Calculated properties

Crystal & Space group & System & Theory & Remark & Valence band maximum below the vacuum level [eV] \\
\hline
Sr$_2$Ti$_2$AsSbOF$_2$(100) surface & I4mm, no. 107 & 4.0 Å thin film & GGA-PBEsol & - & 3.30 \\
BiSb$_5$SeTe$_8$ & Cm, no. 8 & 2D sheet, 2-layer slab & HSE06+D3 & doubtful & 4.96 \\
ordered RbCl$_{0.8}$I$_{0.2}$(100) surface & C2/m, no. 12 & 20.5 Å thin film & DFT-LDA & - & 4.50 \\
ZrSnS$_4$(110) surface & Imma, no. 74 & 5.1 Å thin film & HSE03 & - & 6.52 \\